Computed values

DSH predicts that monoclinic NaP₃O₈ (space group C2/m) (-3% uniaxial strain along [001], other dimensions held) has a calculated direct band gap of 9.565 eV. DFT (r2SCAN) gives orthorhombic LiMgIr₄Sn₄ (space group Pmm2) (-0.75% biaxial strain in the (001) plane) a mean atomic volume of 18.4 Å³/atom.